DFT results

r²SCAN+rVV10 run on layered hexagonal (held flat) AlN with Be on 12.5% of the cation sites and Ti on 12.5% of the cation sites, stress-free, one quasi-random Al36Be6Ti6N48 cell finished: average effective coordination number of Al = 4.5, mean Al bond length = 1.936 Å, average effective coordination number of Ti = 4.6, mean Ti bond length = 1.956 Å, average effective coordination number of Be = 3.7, mean Be bond length = 1.848 Å
r²SCAN+rVV10 run on layered hexagonal phase of AlN containing zinc at 16.7% and zirconium at 16.7% of the cation sites, constrained to stay flat, clamped to the wurtzite phase's (0001) plane at -1% biaxial strain, one quasi-random Al32Zn8Zr8N48 cell finished: average effective coordination number of Al = 3.3, mean Al bond length = 1.819 Å, average effective coordination number of Zn = 3.2, mean Zn bond length = 1.915 Å, average effective coordination number of Zr = 4.0, mean Zr bond length = 2.028 Å